Computed values

MVS predicts that MnRuSnTi(110) surface (F4̄3m) (6.5 Å thick film) (remark: doubtful) has a net moment of 0.82 μB per atom.